[rev-vdW-DF2//r²SCAN+rVV10] Ru(0001), with a quarter layer of O in hcp hollows (2×2), reaction MoCl5 → MoCl4* + Cl* at a full inhibitor layer of aniline (bound by aniline → C6H6N* + ½ H2; 4.0 per nm²), less one molecule per cell,, 1.76 nm² cell (remark: not checked against measurements): ETS relative to the separated reactants = -2.14 eV, activation energy from the adsorbed state = 0.74 eV, inhibitor-induced shift in transition-state energy (inhibited minus uninhibited surface, each at its best site) = 1.35 eV, reaction energy from the separated reactants to the adsorbed products = -2.18 eV
[rev-vdW-DF2//r²SCAN+rVV10] a-SiO2 with 4.1 F/nm², reaction F* + Hf(MeCp)2Me(OMe) → Me* + Hf(MeCp)2F(OMe) (Hf(MeCp)2Me(OMe) = methoxo(methyl)bis(methylcyclopentadienyl)hafnium), slab cell with a surface area of 1.45 nm² (remark: r2SCAN+rVV10 missed its lab check on barriers; a lower path may exist; one patch of a glass that a learned potential made; the slab has a lower form): ETS relative to the separated reactants = 0.41 eV
[r²SCAN+rVV10] clean TiN(100) surface, reaction TiI4 → TiI3* + I* at a full inhibitor layer of butanethiol (bound by BuSH → C4H9S* + ½ H2; 5.6 per nm²), less one molecule per cell,, slab cell with a surface area of 1.78 nm² (remark: not checked against measurements; the inhibitors move aside, over an unknown barrier; the reference layer relaxed to a lower form): ETS relative to the separated reactants = 0.45 eV, activation energy from the adsorbed state = 1.05 eV, inhibitor-induced shift in transition-state energy (inhibited minus uninhibited surface, each at its best site) = 4.19 eV, reaction energy from the separated reactants to the adsorbed products = -0.02 eV
[r²SCAN+rVV10] O-precovered W(110) (θ = 0.5 ML, threefold hollows, 2×1 structure), reaction MoO2Cl2 → MoO2Cl* + Cl* at a full inhibitor layer of (dimethylamino)trimethylsilane (bound by SiMe3(NMe2) → SiC3H9* + C2H6N*; 1.2 per nm²), slab cell with a surface area of 1.70 nm² (remark: not checked against measurements; an unconfirmed saddle): ETS relative to the separated reactants = -2.16 eV, activation energy from the adsorbed state = 0.13 eV, inhibitor-induced shift in transition-state energy (inhibited minus uninhibited surface, each at its best site) = 0.09 eV
[r²SCAN+rVV10] clean Mo(110), reaction [C4H7O]* + MoF6 → F* + [C4H7O]MoF5* at a full inhibitor layer of butanal (bound by butanal → C4H7O* + ½ H2; 5.9 per nm²), less one molecule per cell,, slab cell with a surface area of 1.54 nm² (remark: not checked against measurements; from a constrained structure, not a true saddle): ETS relative to the separated reactants = -1.24 eV
[r²SCAN+rVV10] bare amorphous Al2O3, reaction [C6H5N]H* + Ru(EtCp)2 → [C6H5N]Ru(EtCp)* + EtCpH (Ru(EtCp)2 = bis(ethylcyclopentadienyl)ruthenium) at a full inhibitor layer of aniline (bound by aniline → C6H6N* + H*; 2.7 per nm²), 1.11 nm² cell (remark: not checked against measurements; an unconfirmed saddle; one patch of a glass that a learned potential made): ETS relative to the separated reactants = 2.63 eV, activation energy from the adsorbed state = 3.94 eV
[r²SCAN+rVV10] a-HfO2 with an OH site density of 6.7 sites/nm², reaction Hf(NMe2)4 → HfC8H24N4(H)* (in which the surface's O-H bond parts, with what it took from the surface in brackets; Hf(NMe2)4 = tetrakis(dimethylamido)hafnium) at a full inhibitor layer of (dimethylamino)dimethyl(3,3,3-trifluoropropyl)silane (bound by SiMe2(C2H4CF3)(NMe2) + H* → SiC5H10F3* + C2H7N; 1.7 per nm²), slab cell with a surface area of 1.19 nm² (remark: not checked against measurements; one patch of a glass that a learned potential made): ETS relative to the separated reactants = -0.19 eV, activation energy from the adsorbed state = 0.61 eV
[r²SCAN+rVV10] non-crystalline Si3N4 with 4.3 surface NH2 and 4.3 surface NH per square nanometer, reaction [C8H17O3P]H* + HfCl4 → [C8H17O3P]HfCl3* + HCl at a full inhibitor layer of octylphosphonic acid (bound by OctPO3H2 + NH2* → PC8H18O3* + NH3; 4.3 per nm²), less one molecule per cell,, slab cell with a surface area of 1.16 nm² (remark: not checked against measurements; from a constrained structure, not a true saddle; its edge-sharing tetrahedra may be unusually reactive; one patch of a glass that a learned potential made; the reference layer relaxed to a lower form; the slab has a lower form; the top may be a constrained point on the way into the layer): ETS relative to the separated reactants = -0.18 eV
[rev-vdW-DF2//r²SCAN+rVV10] clean Cu(111), reaction C6H5S* + H2O → PhSH + OH* at a full inhibitor layer of benzenethiol (bound by PhSH → C6H5S* + ½ H2; 5.4 per nm²), slab cell with a surface area of 1.48 nm² (remark: r2SCAN+rVV10 missed its lab check on layers' densities and losses): ETS relative to the separated reactants = 0.76 eV, reaction energy from the separated reactants to the adsorbed products = 0.63 eV, ΔE_rxn (separated reactants → separated products) = 0.82 eV, desorption energy E_des of the gas-phase product = 0.19 eV
[optB88-vdW//r²SCAN+rVV10] (0001) surface of wurtzite CoO bearing 5.7 bridging OH groups per square nanometre, representing cobalt native oxide, reaction Ru(tmm)(CO)3 → C7H5O3Ru* + H* (by C-H scission; Ru(tmm)(CO)3 = tricarbonyl(trimethylenemethane)ruthenium) at a full inhibitor layer of ethanol (bound by EtOH + OH* → C2H5O* + H2O; 5.7 per nm²), slab cell with a surface area of 1.40 nm² (remark: not checked against measurements; an unconfirmed saddle; the inhibitors move aside, over an unknown barrier; this method nearly closes the oxide's gap): ETS relative to the separated reactants = 2.34 eV, activation energy from the adsorbed state = 2.84 eV, inhibitor-induced shift in transition-state energy (inhibited minus uninhibited surface, each at its best site) = 2.14 eV
[r²SCAN+rVV10] amorphous WO3 with 4.1 OH per nm² (a model of tungsten's native oxide), reaction [C4H9O3P]H* + Hf(NMe2)4 → [C4H9O3P]Hf(NMe2)3* + HNMe2 (Hf(NMe2)4 = tetrakis(dimethylamido)hafnium) at a full inhibitor layer of butylphosphonic acid (bound by BuPO3H2 + OH* → PC4H10O3* + H2O; 1.4 per nm²), 1.46 nm² cell (remark: not checked against measurements; from a constrained structure, not a true saddle; may be too low, as electrons probably enter the slab's coarsely sampled conduction band; one patch of a glass that a learned potential made; the true top may be higher): ETS relative to the separated reactants = -1.50 eV